{"formula": "dissociation of adsorbed Al(N(CH₃)₂)F into adsorbed AlF and N(CH₃)₂ on Al-terminated NiAl(100)", "xc": "r2SCAN+rVV10//rev-vdW-DF2", "remark": "this method puts whole depositions too far uphill", "reaction energy (each species adsorbed separately) [eV]": -0.11}
{"formula": "elementary step Al(CH₃)₃* + RuF₅* → Al(CH₃)₃F* + RuF₄* on Al/Ru-terminated RuAl(110)", "xc": "optB88-vdW//rev-vdW-DF2", "remark": "this method puts whole depositions too far uphill; a bond is so stretched that an adsorbate may be little more than its pieces", "reaction energy (each species adsorbed separately) [eV]": -0.95}
{"formula": "a-Si:H with 10 at.% H (H₁₂Si₁₀₈ model)", "case": "reaction Si-Si + H2S → Si-SH + H-Si of one molecule with one Si-Si bond, search over bonds of this kind, lowest result", "xc": "r2SCAN on r2SCAN+rVV10 geometries", "remark": "the same calculation in r2SCAN+rVV10 missed its lab check on reaction energies; a learned potential made the glass; some cells of the glass have a lower form; includes a settling of the glass itself", "reaction energy (from the free gas and the empty glass, negative if favourable) [eV]": -1.64}
{"formula": "SiClN(CH₃)₂(a) → SiN(CH₃)₂(a) + Cl(a) on CoSi₂(110)-Co/Si", "xc": "RPBE//rev-vdW-DF2", "remark": "not checked against measurements", "reaction energy (each species adsorbed separately) [eV]": -0.59}
{"formula": "the reaction TiI4* + SiI3* → TiI3* + SiI4* on Si/Ti-terminated Ti5Si3(0001)", "xc": "RPBE//rev-vdW-DF2", "remark": "this method puts whole depositions too far uphill; the program warned about an electronic state", "reaction energy (each species adsorbed separately) [eV]": 0.68}
{"formula": "(100) silicon with a 2×1 dimer reconstruction and every dimer atom singly F-terminated", "case": "etch step F2(g) → F (on a further Si) + F (on the site's neighbour Si), with the surface's P-Si and Si-Si parted (the first reaction of F2 near the Si-Si back bond of (*Si)2(*SiF)SiF; doped with P; P in place of a subsurface Si, two bonds from the site), computational cell spanning 1.18 nm² in the surface plane", "xc": "RPBE//r2SCAN+rVV10", "remark": "not checked against measurements; a state is metallic, and so sensitive to the k-mesh; for very heavy doping, and the dopant's effect is uncertain by about 0.1 eV", "reaction energy (from the separated reactants to the product) [eV]": -6.24}
{"formula": "amorphous La₂O₃ network", "case": "reaction La-O + NH3 → La-NH2 + H-O of one molecule with one La-O bond, one site picked for a low TS, d(La–O) = 2.55 Å, CN(attacked La) = 6 O, CN(leaving O) = 4 La, ∠La–O–La = 89°, 94°, 122° to the bond", "xc": "PBE0-D3(BJ) on r2SCAN+rVV10 geometries", "remark": "the same calculation in r2SCAN+rVV10 missed its lab check on reaction energies; a learned potential made the glass; other bonds change too; the search is unsure in glasses with a metal; the attacked bond doesn't fully break", "reaction energy (from the free gas and the empty glass, negative if favourable) [eV]": -0.47}
{"formula": "fluorinated β-Ga₂O₃(010) with 11.6 F/nm²", "case": "ligand transfer F* + AlCl(CH3)2 → CH3* + AlFCl(CH3), which hands CH3 to a top Ga atom (originally bonded to 3 F and 2 O; already with 1 CH3 in place of as many F), simulation cell with a 1.37 nm² cross-section parallel to the surface", "xc": "r2SCAN+rVV10", "remark": "not checked against measurements; the ligand ends on another atom; the surface is metastable, as it has a lower form", "reaction energy (from the most strongly bound state found to the separated products) [eV]": 2.27}
{"formula": "otherwise H-covered AlN(0001)", "case": "reaction C2H5* → H* + C2H4(g) (β-hydride elimination; the group's β H atom goes to a surface Al atom that is two bonds from its site) at two neighbouring top atoms (Al-C2H5 and Al-H), H on three top atoms in four, 1.00 nm² cell", "xc": "rev-vdW-DF2//r2SCAN+rVV10", "remark": "not checked against measurements", "reaction energy (to the separated products) [eV]": 1.87, "reaction energy (to the adsorbed products, before desorption) [eV]": 0.90, "desorption energy of the gaseous product [eV]": 0.97}
{"formula": "surface reaction CH₃CH₂CH_ads → CH₃CH₂C_ads + H_ads on tetragonal MoSi₂(110) terminated by both Mo and Si atoms", "xc": "RPBE//rev-vdW-DF2", "remark": "not checked against measurements", "reaction energy (each species adsorbed separately) [eV]": -0.44}
{"formula": "H-covered Si₀.₅Ge₀.₅(100) surface (2×1, 1 H on each dimer atom)", "case": "etch step (*Ge)SiH3 + *Ge-H → *Ge + *Ge + SiH4(g) (SiH4 leaving, with a neighbour's H; once the site has reacted with 2 H2), scission of the 2.39 Å bond at the Si with starting bonds Si-H 1.48, 1.48, 1.49 Å and Si-Ge 2.39 Å, in-plane cell area 1.22 nm²", "xc": "HSE06-D3(BJ)//r2SCAN+rVV10", "remark": "r2SCAN+rVV10 missed its lab check on desorption; may include the relief of strain in an etched pit; one random arrangement of the alloy", "reaction energy (to the separated products) [eV]": 1.30, "desorption energy of the gaseous product [eV]": 0.37}
{"formula": "HCOOH* → HCOO* + H* on Ru(0001) with 1.9 nm⁻² of preadsorbed 1,3-cyclohexadiene", "case": "1.59 nm² cell, chd: 1,3-cyclohexadiene", "xc": "rev-vdW-DF2", "remark": "not checked against measurements", "reaction energy (each species adsorbed separately) [eV]": -1.19}
{"formula": "CH₃CH₂I(a) → CH₃CHI(a) + H(a) on Ir(111) precovered with 1.9 hexafluoroacetylacetonato ligands/nm²", "case": "1.61 nm² cell, hfac: hexafluoroacetylacetonate", "xc": "RPBE//rev-vdW-DF2", "remark": "not checked against measurements", "reaction energy (each species adsorbed separately) [eV]": 0.56}
{"formula": "the reaction Si2H6* → 2 SiH3* on Si-terminated MnP-type RhSi(011) (axes b < a < c) precovered with 12.6 Si per nm²", "case": "1.58 nm² cell", "xc": "optB88-vdW//rev-vdW-DF2", "remark": "not checked against measurements; the search may have missed a lower arrangement of the layer", "reaction energy (each species adsorbed separately) [eV]": -0.96}
{"formula": "hydroxylated ZnO (wurtzite) (0001), 5.6 bridging OH/nm^2", "case": "reaction O-H* + O-InMe2* → (O)2InMe* + CH4 (later ligand exchange; following O-H* + InMe3 → O-InMe2* + CH4; the grafted In is bonded to one O and one OH of the surface), cell cross-section 1.08 nm² parallel to the surface", "xc": "RPBE//r2SCAN+rVV10", "remark": "not checked against measurements; may be largely strain; the polar slab has an unscreened field", "reaction energy (to the separated products) [eV]": 0.07, "reaction energy (to the adsorbed products, before desorption) [eV]": 0.26, "desorption energy of the gaseous product [eV]": -0.19}
{"formula": "amorphous GeS₂ network", "case": "reaction S-S + NH3 → S-NH2 + H-S of one molecule with one S-S bond, at one 2.05 Å bond picked for a low transition state and for a low product, with the attacked S bonded to 1 S and 1 Ge, and the leaving S to 1 S and 1 Ge at an angle of 104° to the bond", "xc": "rev-vdW-DF2 on r2SCAN+rVV10 geometries", "remark": "the same calculation in r2SCAN+rVV10 missed its lab check on reaction energies; a learned potential made the glass; other bonds change too", "reaction energy (from the free gas and the empty glass, negative if favourable) [eV]": -0.31}